Computed values

B1 MgO, B_Mg–Al_Mg pair, charge +2, Cs symmetry, local vibrational mode: the highest of 4 by r2SCAN → proportion of the vibrational mode's kinetic energy localised on the boron of the defect 0.74, KE(O)/KE(mode) for O at 1.41 Å from defect B (higher ratio of 2 such atoms) 0.12, fractional contribution to the mode's kinetic energy from the smaller contributor of 2 oxygen atoms 1.41 Å from the defect's boron 0.11, angle of the mode eigenvector to a ⟨110⟩ axis at the defect's boron atom 2 deg
wurtzite GaN, V_Ga–S_N pair, charge -1, C1 but nearly Cs symmetry, local vibrational mode: the 2nd highest of 4, in a phonon gap by r2SCAN → proportion of the vibrational mode's kinetic energy localised on the sulfur of the defect 0.32, largest single-atom fractional contribution to the kinetic energy of the mode among 3 nearby nitrogen atoms 0.13, mode kinetic energy fraction on the 2nd-largest contributor of 3 nearby N atoms 0.09, fraction of the mode's kinetic energy on a Ga atom 2.24 Å from the defect's S atom 0.08, fraction of the mode's kinetic energy on a nearby N atom (3rd largest contribution among 3 such atoms) 0.04, fraction of the mode's kinetic energy on a Ga atom 2.26 Å from the defect's S atom 0.02
zinc-blende InP (F-43m), P_In–P_In pair, charge -2, C1 symmetry, local vibrational mode: the highest of 10 found about its light atoms, shared by the defect's P and P by r2SCAN (remark: further local modes may be missing) → kinetic energy distribution (KED) fraction for one of the two P atoms in the defect 0.52, fractional contribution to the mode's kinetic energy from the defect's other phosphorus atom 0.34, proportion of the vibrational mode's kinetic energy localised on one phosphorus atom 2.17 Å from the defect's phosphorus 0.12, angular deviation from ⟨111⟩ of the motion of one atom of the defect's phosphorus pair 15 deg
B3 AlAs, H_i–C_As pair, charge 0, C3v symmetry, local vibrational mode: the 6th highest of 9, mostly of atoms other than the defect's H and C, 2-fold degenerate, in a phonon gap by r2SCAN → proportion of the vibrational mode's kinetic energy localised on the hydrogen of the defect 0.03
4H-SiC (P63mc), Al on Si's site next to B on C's site, 4H polytype, charge +4, C3v symmetry, local vibrational mode: the 2nd highest of 2, mostly of atoms other than the defect's B, in a phonon gap by r2SCAN → fraction of the mode's kinetic energy on a Si atom 2.27 Å from the defect's B atom 0.03, kinetic energy fraction of the mode localized on the larger contributor of the 2 Si neighbors at 2.28 Å from the defect B 0.03, fraction of the mode's kinetic energy on a Si atom 2.28 Å from the defect's B atom (smaller fraction of 2 such atoms) 0.02
wurtzite AlN (P6_3mc), H_i–C_N pair, charge +1, Cs symmetry, local vibrational mode: the highest of 2, mainly a stretch of C-H by r2SCAN → proportion of the vibrational mode's kinetic energy localised on the hydrogen of the defect 0.92, proportion of the vibrational mode's kinetic energy localised on the carbon of the defect 0.08, vibration angle of the defect's H atom with respect to the c-axis 73 deg
cubic diamond (C), C_i–C_i pair, charge -1, C1 symmetry, local vibrational mode: the 8th highest of 9 found about its light atoms, mostly of atoms other than the defect's C and C by r2SCAN → proportion of the vibrational mode's kinetic energy localised on one carbon atom 1.40 Å from the defect's carbon 0.19, proportion of the vibrational mode's kinetic energy localised on one carbon atom 1.36 Å from the defect's carbon 0.13, kinetic-energy weight of the mode on the defect C more distant from its closest C 0.07, proportion of the vibrational mode's kinetic energy localised on one carbon atom 1.28 Å from the defect's carbon 0.05, proportion of the vibrational mode's kinetic energy localised on one carbon atom 1.42 Å from the defect's carbon 0.05, proportion of the vibrational mode's kinetic energy localised on one carbon atom 1.43 Å from the defect's carbon 0.05
beta-Ga2O3 (C2/m), F_O–Be_Ga pair, charge 0, at a 4-fold site of Ga and a 3-fold site of O, Cs symmetry, local vibrational mode: the 2nd highest of 2 by r2SCAN (remark: may lie within the host's longitudinal optical band) → proportion of the vibrational mode's kinetic energy localised on the beryllium of the defect 0.56, fraction of the mode's kinetic energy on one O atom 1.61 Å from the defect Be atom 0.08, KE(O)/KE(mode) for O at 1.57 Å from defect Be (higher ratio of 2 such atoms) 0.08, fractional contribution to the mode's kinetic energy from the smaller contributor of 2 oxygen atoms 1.57 Å from the defect's beryllium 0.07
zinc-blende ZnSe (F-43m), H_i–V_Se pair, charge -1, C2v symmetry, local vibrational mode: the 3rd highest of 3, a bend or wag of H across its bonds to Zn and Zn by r2SCAN (remark: the cell may be too small) → proportion of the vibrational mode's kinetic energy localised on the hydrogen of the defect 0.99, angle of the mode eigenvector to a ⟨110⟩ axis at the defect's hydrogen atom 0 deg
zinc-blende SiGe (F-43m), O_i–P_Ge pair, an ordered alloy, charge +1, Cs symmetry, local vibrational mode: the highest of 7, mainly a stretch of Si-O by r2SCAN → proportion of the vibrational mode's kinetic energy localised on the oxygen of the defect 0.76, fraction of the mode's kinetic energy on a Si atom 1.60 Å from the defect's O atom 0.23, angle of the mode eigenvector to a ⟨111⟩ axis at the defect's oxygen atom 7 deg